Calculated properties

We ran r²SCAN+rVV10 on the reaction H2S(g) → SH* + H* (dissociative adsorption) at two bonded surface atoms (bare Ge and bare Ge) on otherwise H-covered Ge(110) (1.36 nm² cell) and found that its TS distance between the S and Ge atoms that become bonded is 2.41 angstrom, its TS distance between the H and Ge atoms that become bonded is 1.90 angstrom, its d(S–H) at the TS (bond cleaved) is 1.65 angstrom and its lower bound on the imaginary vibrational wavenumber of the transition state is 817 cm⁻¹.